Simulation summary

With PBEsol, we obtain for an Ag monomer on Ir(110) a minimum adatom–Ir distance in the ground-state adsorption geometry of 2.73 Å, a vertical distance above the outermost atom of the clean surface, at the minimum-energy site of 1.47 Å, a Bader charge in the ground-state adsorption site of 0.11 e and an abs(μ_spin) on the adatom (Hirshfeld, lowest site) of 0.00 Bohr magnetons.